Simulation summary

| Formula | Space group | Case | Functional | Volume [Å³/atom] |
|---|---|---|---|---|
| HfZrAg2 | P4mm | - | optB88-vdW | 19.8 |
| BiCl6Cs2In | Fm-3m, no. 225 | - | DFT-r2SCAN | 36.3 |
| Se3W | Im-3, no. 204 | (001) in-plane biaxial strain of -1% | HISS | 21.8 |
| BaMg2O3 | Immm, no. 71 | - | WC | 13.3 |
| CuLaPtY | Amm2, no. 38 | - | DFT-HSE06 | 23.8 |
| ordered Mg0.5Cd0.5Se | R3m, no. 160 | - | DFT-r2SCAN | 27.6 |
| AlGa2P2Sb | Cm, no. 8 | - | AM05 | 22.8 |
| ordered Ba0.5Sr0.5PtGa | P-3m1, no. 164 | - | r²SCAN+SOC | 25.4 |